Calculated properties

Crystal & Space group & Case & Method & Remark & Formation enthalpy [eV atom⁻¹] & lab value \\
\hline
Pb3STe2 & P3m1 & - & PBEsol+D3(BJ) & doubtful: it includes the strain energy of another functional's geometry & -0.17 & - \\
CuPtPS₂ & No. 36 & - & MS2 & doubtful: it includes the strain energy of another functional's geometry & -0.40 & - \\
TiFe₃Bi₃SrO₁₂ & No. 146 & - & GGA-PBEsol & doubtful & -1.73 & - \\
CaReF6 & R-3m & - & TM & - & -2.71 & - \\
Rh₃YSi₂ & No. 191 & - & PET-OMat-S (machine-learned potential) & - & -1.02 & - \\
Ni₂Fe₇ & No. 164 & - & GGA-PBEsol & - & 0.06 & - \\
Mg2V3O8 & C2/m & - & GAM & doubtful: it includes the strain energy of another functional's geometry & -2.00 & - \\
AlLaSrO₄ & No. 107 & - & GGA-PBEsol & - & -3.25 & - \\
Sn₂Al₆Mn & No. 189 & - & r²SCAN+rVV10 & - & 0.06 & - \\
PbBaPCl & No. 160 & - & optB88-vdW & - & -1.45 & - \\
ZrMoCN & R3m & - & r²SCAN & - & -0.87 & - \\
SnPb₅Se₃S₃ & No. 123 & - & DFT-LDA & - & -0.53 & - \\
AuCo₄Ta & No. 216 & FM & RPA@PBEsol & doubtful: it includes the strain energy of another functional's geometry & -0.04 & - \\
SnTa₃ & No. 223 & - & r²SCAN & - & -0.08 & - \\
Al₃Ti₅C & No. 193 & - & r²SCAN & - & -0.50 & - \\
Cu₆LuN₈ & No. 225 & - & GGA-PBEsol & - & 0.61 & - \\
AgHg₃ & No. 25 & - & GGA-PBEsol & - & 0.04 & - \\
AlYO₂S & No. 99 & - & GGA-PBEsol & - & -2.89 & - \\
PbBiSn₂Ag₁₂ & No. 139 & - & MACE-MPA-0 (machine-learned potential) & - & 0.02 & - \\
ZrSiC₂ & No. 186 & - & DFT-LDA & - & 0.02 & - \\
ZrSc₂As₃ & No. 139 & - & LAK & doubtful: it includes the strain energy of another functional's geometry & -1.32 & - \\
Ru₂BaSiP & No. 107 & - & HSE & - & -0.93 & - \\
Ba₂CN₂H₂ & No. 164 & - & r²SCAN & - & -0.83 & - \\
VO₂ & No. 205 & - & GGA-PBEsol & - & -2.24 & V2O4 (P21/c): formation enthalpy -344 kcal/mol, or -2.49 eV/atom (298 K) \\